Computed values

interstitial hydrogen near the 4H-SiC(1-100)/SiO2 interface, 5.6 Å into the 4H-SiC from interface 2, bonded to 1 C at charge +1, bonded to 4 Si at charge -1 by hybrid DFT (HSE06) (remark: one site in one model; this method missed its lab check) => effective correlation energy U for defect charge q = 0 -1.22 eV
3C-SiC (F-43m), Pb on C's site, charge +3, 3 unpaired electrons, no free-carrier scattering, 1e20 defects/cm³ by PBEsol (partly with r2SCAN force constants) + T-matrix and Boltzmann transport (remark: the same calculation in r2SCAN missed its lab check on dopants that give free carriers; the defect's scattering is probably a little low; leaves out scattering by the defect's spin or reorientation; from a small supercell, whose images affect the defect strongly) => lattice thermal conductivity (T = 300 K, boundary mean free path Λb = 20 nm) 27.2 W m-1 K-1, lattice thermal conductivity (T = 300 K, boundary mean free path Λb = 100 nm) 57.5 W m-1 K-1, lattice thermal conductivity (T = 300 K, boundary mean free path Λb = 1000 nm) 92.3 W m-1 K-1
w-aluminium nitride, vanadium at the aluminum position, charge +1, spin 1/2, about Cs symmetry, nucleus: Al with 4 N at 1.87 to 1.92 Å, 3.15 Å from the atom with the most spin, mean of 2 alike by PBEsol on HSE06 geometries (remark: not a gapped ground state in this method; sensitive to the k-mesh; the isotropic part lacks core polarization) => a_iso(²⁷Al) 13.0 MHz, ²⁷Al dipolar hyperfine coupling b (A∥ = a_iso + 2b) 1.08 MHz
fluorinated β-Ga2O3(010), with 11.6 F per nm², ligand transfer F* + SiCl2(CH3)2 → Cl* + SiFCl(CH3)2, which hands Cl to a top Ga atom (originally bonded to 3 F and 2 O), 1.37 nm² cell by ωB97M-V//r2SCAN+rVV10 (remark: not checked against measurements; the ligand ends on another atom; the surface is metastable, as it has a lower form) => ΔE_rxn from the most strongly bound state found to the separated products 1.09 eV